crystal & space group & system & theory & result \\
\hline
tetragonal CaLa intermetallic & P4/mmm & (1+1) SL & PBEsol & average DOS within approximately ±0.4 eV of the Fermi level 1.693 states/eV per atom; intraband plasma frequency ω$_{p}$ (isotropic average) 3.872 eV; bare in-plane plasma frequency ω$_{p}$,ab 4.062 eV; c-axis Drude plasma frequency 3.459 eV; directionally averaged resistivity–mean free path product 12.98 10⁻¹⁶ Ω m²; product of resistivity and electron mean free path in the ab plane 11.74 10⁻¹⁶ Ω m² \\
cubic ordered Ba$_{0.5}$Sr$_{0.5}$HfO$_{3}$ & Fm$\bar{3}$m & - & PBEsol & unit-cell parameter a 8.252 Å; ρ$_{calc}$ 8.012 g/cc; average nearest-neighbor distance 2.234 Å; mean bond length at the Hf site for 6-fold coordination 2.063 Å \\